[r²SCAN] TaMo₃Ru₁₀Co₂ (#139), under 7.5 GPa: lattice constant a = 5.354 Å, lattice constant c = 15.00 Å, density = 12.34 g/cm³, mean distance to the nearest neighbour = 2.624 Å, shortest distance from Ru to its first shell of neighbours = 2.604 Å, longest distance from Ru to its first shell of neighbours = 2.731 Å